Calculated properties

1. a-InWO_x (In:W = 5:1): DFT (r2SCAN) (remark: a learned potential made the glass; not checked against measurements) 4-fold coordinated In fraction 4 %, 5-fold coordinated In fraction 41 %, 6-fold coordinated In fraction 53 %, 7-fold coordinated In fraction 2 %